Relaxed structures from a DFT study of HCOO adsorbed on Ir(211) precovered with 9.1 CO per nm²

They can include metastable forms and reference structures, such as a clean host or a free molecule. Learned potentials proposed many of the starting structures, and made any amorphous part.

A slab (C11HIr72O12), relaxed in rev-vdW-DF2 with the first 36 atoms held:
96
Lattice="10.5678 0 0 -2.1136 10.3543 0 0 0 25" pbc="T T F"
Ir 9.511 0.863 6
Ir 7.397 2.589 6
Ir 5.284 4.314 6
Ir 3.17 6.04 6
Ir 1.057 7.766 6
Ir -1.057 9.492 6
Ir 3.523 0 6.788
Ir 1.409 1.726 6.788
Ir -0.705 3.451 6.788
Ir 7.75 5.177 6.788
Ir 5.636 6.903 6.788
Ir 3.523 8.629 6.788
Ir 5.988 0.863 7.575
Ir 3.875 2.589 7.575
Ir 1.761 4.314 7.575
Ir -0.352 6.04 7.575
Ir 8.102 7.766 7.575
Ir 5.988 9.492 7.575
Ir 0 0 8.363
Ir 8.454 1.726 8.363
Ir 6.341 3.451 8.363
Ir 4.227 5.177 8.363
Ir 2.114 6.903 8.363
Ir 0 8.629 8.363
Ir 2.466 0.863 9.151
Ir 0.352 2.589 9.151
Ir 8.806 4.314 9.151
Ir 6.693 6.04 9.151
Ir 4.579 7.766 9.151
Ir 2.466 9.492 9.151
Ir 7.045 0 9.938
Ir 4.932 1.726 9.938
Ir 2.818 3.451 9.938
Ir 0.705 5.177 9.938
Ir -1.409 6.903 9.938
Ir 7.045 8.629 9.938
Ir 9.506 0.851 10.699
Ir 7.387 2.581 10.699
Ir 5.28 4.308 10.704
Ir 3.163 6.029 10.709
Ir 1.048 7.757 10.709
Ir -1.062 9.486 10.704
Ir 1.397 1.718 11.514
Ir 9.852 3.437 11.496
Ir 7.745 5.164 11.513
Ir 5.629 6.886 11.503
Ir 3.513 8.617 11.501
Ir 1.394 10.344 11.504
Ir 5.978 0.852 12.298
Ir 3.879 2.575 12.298
Ir 1.764 4.302 12.302
Ir -0.364 6.041 12.302
Ir 8.088 7.766 12.298
Ir 5.981 9.478 12.298
Ir 10.555 0.005 13.045
Ir 8.444 1.713 13.046
Ir 6.349 3.439 13.045
Ir 4.229 5.164 13.046
Ir 2.112 6.901 13.031
Ir -0.014 8.628 13.048
Ir 0.328 2.598 13.829
Ir 8.821 4.293 13.829
Ir 2.407 0.836 13.972
Ir 6.676 5.976 13.971
Ir 4.551 7.709 13.96
Ir 2.416 9.452 13.961
Ir 4.989 1.799 14.602
Ir 2.837 3.48 14.598
Ir 0.738 5.218 14.579
Ir -1.39 6.922 14.599
Ir 7.107 8.7 14.602
Ir 4.926 10.347 14.601
C 4.15 7.145 15.679
C 1.935 8.945 15.677
C 2.026 0.576 15.768
O -0.264 2.193 15.813
O 8.544 3.632 15.814
C 6.476 5.528 15.759
C 9.303 2.764 16.339
C 7.419 9.271 16.344
C 5.486 2.19 16.35
C 0.874 5.389 16.43
C 2.985 3.522 16.456
C -1.409 7.039 16.46
C 4.803 10.176 16.452
O 1.64 8.635 16.749
O 3.903 6.801 16.753
O 1.833 0.455 16.898
O 6.38 5.296 16.884
O 5.842 2.481 17.413
H 9.068 2.477 17.38
O 7.648 9.683 17.4
O 3.075 3.544 17.608
O 0.967 5.506 17.576
O -1.433 7.102 17.613
O 4.682 10.015 17.591

A slab (C11HIr72O12), relaxed in rev-vdW-DF2 with the first 36 atoms held:
96
Lattice="10.5678 0 0 -2.1136 10.3543 0 0 0 25" pbc="T T F"
Ir 9.511 0.863 6
Ir 7.397 2.589 6
Ir 5.284 4.314 6
Ir 3.17 6.04 6
Ir 1.057 7.766 6
Ir -1.057 9.492 6
Ir 3.523 0 6.788
Ir 1.409 1.726 6.788
Ir -0.705 3.451 6.788
Ir 7.75 5.177 6.788
Ir 5.636 6.903 6.788
Ir 3.523 8.629 6.788
Ir 5.988 0.863 7.575
Ir 3.875 2.589 7.575
Ir 1.761 4.314 7.575
Ir -0.352 6.04 7.575
Ir 8.102 7.766 7.575
Ir 5.988 9.492 7.575
Ir 0 0 8.363
Ir 8.454 1.726 8.363
Ir 6.341 3.451 8.363
Ir 4.227 5.177 8.363
Ir 2.114 6.903 8.363
Ir 0 8.629 8.363
Ir 2.466 0.863 9.151
Ir 0.352 2.589 9.151
Ir 8.806 4.314 9.151
Ir 6.693 6.04 9.151
Ir 4.579 7.766 9.151
Ir 2.466 9.492 9.151
Ir 7.045 0 9.938
Ir 4.932 1.726 9.938
Ir 2.818 3.451 9.938
Ir 0.705 5.177 9.938
Ir -1.409 6.903 9.938
Ir 7.045 8.629 9.938
Ir 9.505 0.852 10.699
Ir 7.388 2.581 10.699
Ir 5.28 4.308 10.704
Ir 3.163 6.029 10.709
Ir 1.048 7.757 10.709
Ir -1.062 9.486 10.704
Ir 1.397 1.718 11.514
Ir 9.852 3.438 11.496
Ir 7.745 5.164 11.514
Ir 5.629 6.886 11.504
Ir 3.513 8.617 11.501
Ir 1.394 10.344 11.504
Ir 5.978 0.853 12.298
Ir 3.878 2.575 12.298
Ir 1.764 4.302 12.302
Ir -0.365 6.04 12.302
Ir 8.088 7.766 12.298
Ir 5.981 9.479 12.298
Ir 10.554 0.006 13.045
Ir 8.444 1.713 13.045
Ir 6.349 3.439 13.045
Ir 4.23 5.164 13.046
Ir 2.112 6.901 13.032
Ir -0.013 8.628 13.046
Ir 0.328 2.598 13.829
Ir 8.82 4.293 13.829
Ir 2.407 0.835 13.972
Ir 6.677 5.977 13.972
Ir 4.551 7.708 13.961
Ir 2.415 9.452 13.961
Ir 4.99 1.801 14.602
Ir 2.837 3.479 14.598
Ir 0.735 5.214 14.58
Ir -1.386 6.927 14.598
Ir 7.107 8.701 14.602
Ir 4.925 10.346 14.601
C 4.146 7.135 15.676
C 1.935 8.941 15.676
C 2.023 0.571 15.766
O -0.266 2.191 15.813
O 8.541 3.629 15.813
C 6.495 5.548 15.766
C 5.499 2.207 16.344
C 9.299 2.761 16.337
C 7.402 9.28 16.344
C 0.848 5.353 16.434
C 2.99 3.52 16.456
C -1.376 7.085 16.456
C 4.786 10.176 16.451
O 3.897 6.784 16.747
O 1.641 8.627 16.747
O 1.826 0.445 16.895
O 6.412 5.331 16.895
O 5.863 2.507 17.4
H 9.063 2.471 17.377
O 7.623 9.696 17.401
O 3.083 3.54 17.607
O 0.922 5.443 17.584
O -1.374 7.18 17.607
O 4.654 10.015 17.589

A slab (C11HIr72O12), relaxed in rev-vdW-DF2 with the first 36 atoms held:
96
Lattice="10.5678 0 0 -2.1136 10.3543 0 0 0 25" pbc="T T F"
Ir 9.511 0.863 6
Ir 7.397 2.589 6
Ir 5.284 4.314 6
Ir 3.17 6.04 6
Ir 1.057 7.766 6
Ir -1.057 9.492 6
Ir 3.523 0 6.788
Ir 1.409 1.726 6.788
Ir -0.705 3.451 6.788
Ir 7.75 5.177 6.788
Ir 5.636 6.903 6.788
Ir 3.523 8.629 6.788
Ir 5.988 0.863 7.575
Ir 3.875 2.589 7.575
Ir 1.761 4.314 7.575
Ir -0.352 6.04 7.575
Ir 8.102 7.766 7.575
Ir 5.988 9.492 7.575
Ir 0 0 8.363
Ir 8.454 1.726 8.363
Ir 6.341 3.451 8.363
Ir 4.227 5.177 8.363
Ir 2.114 6.903 8.363
Ir 0 8.629 8.363
Ir 2.466 0.863 9.151
Ir 0.352 2.589 9.151
Ir 8.806 4.314 9.151
Ir 6.693 6.04 9.151
Ir 4.579 7.766 9.151
Ir 2.466 9.492 9.151
Ir 7.045 0 9.938
Ir 4.932 1.726 9.938
Ir 2.818 3.451 9.938
Ir 0.705 5.177 9.938
Ir -1.409 6.903 9.938
Ir 7.045 8.629 9.938
Ir 9.505 0.852 10.699
Ir 7.388 2.581 10.699
Ir 5.28 4.308 10.704
Ir 3.163 6.029 10.71
Ir 1.048 7.756 10.709
Ir -1.062 9.486 10.704
Ir 1.397 1.718 11.514
Ir 9.852 3.438 11.496
Ir 7.744 5.164 11.514
Ir 5.629 6.886 11.504
Ir 3.513 8.617 11.501
Ir 1.394 10.344 11.504
Ir 5.977 0.853 12.298
Ir 3.878 2.575 12.298
Ir 1.765 4.302 12.302
Ir -0.365 6.04 12.302
Ir 8.088 7.767 12.298
Ir 5.98 9.479 12.298
Ir 10.554 0.006 13.045
Ir 8.444 1.713 13.045
Ir 6.349 3.44 13.045
Ir 4.23 5.164 13.047
Ir 2.112 6.9 13.032
Ir -0.013 8.628 13.046
Ir 0.328 2.598 13.829
Ir 8.82 4.293 13.829
Ir 2.407 0.834 13.972
Ir 6.679 5.978 13.973
Ir 4.551 7.708 13.961
Ir 2.415 9.452 13.96
Ir 4.991 1.802 14.602
Ir 2.837 3.479 14.598
Ir 0.732 5.211 14.58
Ir -1.383 6.931 14.597
Ir 7.106 8.701 14.602
Ir 4.924 10.345 14.601
C 4.145 7.129 15.674
C 1.936 8.939 15.675
C 2.021 0.567 15.765
O -0.268 2.189 15.811
O 8.538 3.626 15.811
C 6.508 5.561 15.771
C 5.507 2.218 16.34
C 9.296 2.757 16.335
C 7.391 9.285 16.344
C 0.826 5.325 16.437
C 2.992 3.519 16.456
C -1.35 7.118 16.452
C 4.775 10.178 16.451
O 3.894 6.773 16.743
O 1.643 8.623 16.746
O 1.821 0.437 16.893
O 6.432 5.353 16.903
O 5.876 2.524 17.392
H 9.058 2.466 17.375
O 7.606 9.704 17.401
O 3.088 3.54 17.607
O 0.883 5.393 17.59
O -1.329 7.237 17.601
O 4.637 10.017 17.588

A slab (C11HIr72O12), relaxed in rev-vdW-DF2 with the first 36 atoms held:
96
Lattice="10.5678 0 0 -2.1136 10.3543 0 0 0 25" pbc="T T F"
Ir 9.511 0.863 6
Ir 7.397 2.589 6
Ir 5.284 4.314 6
Ir 3.17 6.04 6
Ir 1.057 7.766 6
Ir -1.057 9.492 6
Ir 3.523 0 6.788
Ir 1.409 1.726 6.788
Ir -0.705 3.451 6.788
Ir 7.75 5.177 6.788
Ir 5.636 6.903 6.788
Ir 3.523 8.629 6.788
Ir 5.988 0.863 7.575
Ir 3.875 2.589 7.575
Ir 1.761 4.314 7.575
Ir -0.352 6.04 7.575
Ir 8.102 7.766 7.575
Ir 5.988 9.492 7.575
Ir 0 0 8.363
Ir 8.454 1.726 8.363
Ir 6.341 3.451 8.363
Ir 4.227 5.177 8.363
Ir 2.114 6.903 8.363
Ir 0 8.629 8.363
Ir 2.466 0.863 9.151
Ir 0.352 2.589 9.151
Ir 8.806 4.314 9.151
Ir 6.693 6.04 9.151
Ir 4.579 7.766 9.151
Ir 2.466 9.492 9.151
Ir 7.045 0 9.938
Ir 4.932 1.726 9.938
Ir 2.818 3.451 9.938
Ir 0.705 5.177 9.938
Ir -1.409 6.903 9.938
Ir 7.045 8.629 9.938
Ir 9.511 0.851 10.698
Ir 7.38 2.573 10.7
Ir 5.281 4.31 10.7
Ir 3.166 6.027 10.698
Ir 1.039 7.749 10.707
Ir -1.069 9.481 10.703
Ir 1.395 1.708 11.518
Ir 9.849 3.442 11.497
Ir 7.749 5.164 11.517
Ir 5.63 6.894 11.505
Ir 3.515 8.618 11.471
Ir 1.383 10.337 11.497
Ir 6 0.862 12.289
Ir 3.876 2.589 12.291
Ir 1.767 4.294 12.296
Ir -0.358 6.036 12.311
Ir 8.092 7.76 12.301
Ir 5.996 9.476 12.297
Ir 8.455 1.715 13.04
Ir 6.352 3.44 13.037
Ir 4.213 5.178 13.03
Ir 2.111 6.914 13.038
Ir -2.113 10.352 13.053
Ir 0.042 8.654 13.192
Ir 0.324 2.579 13.834
Ir 8.804 4.279 13.831
Ir 2.498 9.512 13.772
Ir 2.449 0.865 13.985
Ir 6.626 5.965 13.952
Ir 4.505 7.724 13.982
Ir 4.989 1.771 14.587
Ir 2.859 3.512 14.593
Ir 0.726 5.164 14.574
Ir 7.088 8.692 14.6
Ir 4.926 10.342 14.599
Ir 9.136 6.861 14.726
C 0.111 8.132 15.141
C 6.204 5.456 15.682
C 3.92 7.336 15.697
C 2.227 0.715 15.824
O -0.283 2.167 15.815
O 8.505 3.59 15.814
O 0.752 8.404 16.102
C 9.273 2.726 16.335
C 7.59 9.206 16.313
C 5.416 2.07 16.375
C 3.093 3.713 16.432
C 0.76 5.256 16.436
C 8.77 6.576 16.536
C 4.936 10.161 16.455
O 5.941 5.168 16.767
O 3.55 7.113 16.767
O 2.119 0.695 16.971
O 7.949 9.585 17.346
H 9.037 2.429 17.374
O 5.721 2.292 17.468
O 3.244 3.856 17.568
O 0.759 5.337 17.589
O 4.917 10.015 17.601
O 8.556 6.432 17.659

A slab (C10Ir72O10), relaxed in rev-vdW-DF2 with the first 36 atoms held:
92
Lattice="10.5678 0 0 -2.1136 10.3543 0 0 0 25" pbc="T T F"
Ir 9.511 0.863 6
Ir 7.397 2.589 6
Ir 5.284 4.314 6
Ir 3.17 6.04 6
Ir 1.057 7.766 6
Ir -1.057 9.492 6
Ir 3.523 0 6.788
Ir 1.409 1.726 6.788
Ir -0.705 3.451 6.788
Ir 7.75 5.177 6.788
Ir 5.636 6.903 6.788
Ir 3.523 8.629 6.788
Ir 5.988 0.863 7.575
Ir 3.875 2.589 7.575
Ir 1.761 4.314 7.575
Ir -0.352 6.04 7.575
Ir 8.102 7.766 7.575
Ir 5.988 9.492 7.575
Ir 0 0 8.363
Ir 8.454 1.726 8.363
Ir 6.341 3.451 8.363
Ir 4.227 5.177 8.363
Ir 2.114 6.903 8.363
Ir 0 8.629 8.363
Ir 2.466 0.863 9.151
Ir 0.352 2.589 9.151
Ir 8.806 4.314 9.151
Ir 6.693 6.04 9.151
Ir 4.579 7.766 9.151
Ir 2.466 9.492 9.151
Ir 7.045 0 9.938
Ir 4.932 1.726 9.938
Ir 2.818 3.451 9.938
Ir 0.705 5.177 9.938
Ir -1.409 6.903 9.938
Ir 7.045 8.629 9.938
Ir 9.504 0.847 10.7
Ir 7.383 2.578 10.7
Ir 5.274 4.309 10.709
Ir 3.161 6.028 10.715
Ir 1.047 7.754 10.715
Ir -1.06 9.481 10.709
Ir 1.409 1.708 11.474
Ir 9.858 3.445 11.459
Ir 7.732 5.174 11.474
Ir 5.629 6.889 11.517
Ir 3.512 8.616 11.506
Ir 1.397 10.344 11.517
Ir 5.981 0.855 12.297
Ir 3.869 2.58 12.301
Ir 1.773 4.317 12.294
Ir -0.352 6.052 12.294
Ir 8.094 7.758 12.301
Ir 5.982 9.483 12.297
Ir 10.549 0.009 13.074
Ir 8.466 1.74 13.076
Ir 6.354 3.435 13.074
Ir 4.226 5.163 13.05
Ir 2.106 6.893 13.063
Ir -0.013 8.624 13.051
Ir 0.314 2.577 13.751
Ir 8.803 4.274 13.751
Ir 2.386 0.839 13.984
Ir 6.685 5.957 13.984
Ir 4.552 7.723 13.958
Ir 2.429 9.456 13.957
Ir 7.123 0.096 14.601
Ir 4.934 1.74 14.6
Ir 2.832 3.494 14.592
Ir 0.629 5.084 14.624
Ir -1.37 6.924 14.592
Ir 7.059 8.635 14.6
C 1.773 0.583 15.716
C 6.557 5.305 15.716
C 4.254 7.25 15.726
C 2.023 9.067 15.725
C 7.721 0.83 16.201
C 3.08 3.886 16.398
C 0.34 4.73 16.43
C -1.038 7.244 16.399
C 5.004 1.746 16.464
C 7.052 8.707 16.464
O 1.384 0.446 16.794
O 6.5 4.897 16.794
O 4.106 6.967 16.834
O 1.775 8.864 16.833
O 8.159 1.368 17.127
O 3.256 4.162 17.506
O 0.122 4.462 17.531
O -0.804 7.47 17.508
O 5.041 1.726 17.619
O 7.026 8.742 17.619
